Simulation summary

Calculations on ordered Ge0.25Si0.75O2 [P321, #150] with MACE-MPA-0 (machine-learned potential) yield an E − E(P3 ordering) of -0.047 meV/atom.
With PBEsol, we obtain for ordered Ge0.1Si0.9 [Cm, #8] a shortest Si–X distance (X in the first shell) of 2.351 Å and a longest Si bond length in the first coordination shell of 2.405 Å.
With PBEsol, we obtain for Ir2Ag2AlAs [P4mm] a V/N of 16.6 Å^3/atom.
With PBEsol, we obtain for Nb2Mo2Ge3Si5 [Amm2] a formation energy per atom of -0.45 eV atom⁻¹.
Calculations on GaSb2P2As [P3m1, #156] with PBE (remark: doubtful: it relaxed to a cell whose proportions differ from the given one's by over 8%; without LO-TO splitting) yield a highest-frequency Γ mode without LO–TO splitting of 343 cm⁻¹.
Calculations on ordered Rb0.5K0.5O4Br [R3m, #160] with HSE06@PBE yield a calculated lowest direct band-gap energy E_dir of 4.949 eV.
Calculations on intermetallic W6PdZn [P4/mmm, #123] (under uniaxial strain of -1.6% in the [110] direction) with PBE yield a V/N of 15.6 Å^3/atom.
With MACE-MPA-0 (machine-learned potential), we obtain for yttrium lanthanum tantalum oxide (YLaTa2O8) [C2, #5] a bulk modulus of 138 GPa.